Q: What does HSE06 give for a complex of Al at the Hf position and Sr at the Hf position in ferroelectric orthorhombic hafnium(IV) oxide (remark: the host may rearrange around Al_Hf–Sr_Hf(0))?
A: The metastable transition level above valence band (+1/0) is 0.44 eV and the metastable transition level below conduction band (+1/0) is 5.64 eV.

Q: What does HSE06 give for a complex of Si at the Zr position and a Zr vacancy in monoclinic zirconium(IV) oxide [P2_1/c, no. 14] (remark: Si_Zr–v_Zr(-4) may not be converged)?
A: The metastable transition level above valence band (-3/-4) is 1.62 eV and the metastable transition level below conduction band (-3/-4) is 3.59 eV.